First-principles data

ruthenium metal (P6_3/mmc), unsupported (10-10) film with a thickness of 0.7 nm, made, 6-atomic-layer film, two Ru-terminated surfaces, each with a first interlayer distance of 0.78 Å as cleaved, 8.7 N adatoms per nm² in an ordered array on the upper one; PBEsol on rescaled r²SCAN geometries (remark: not checked against measurements); surface binding energy per adsorbed N atom with respect to ½ N2 (negative if favourable, not ZPE-corrected) -0.62 eV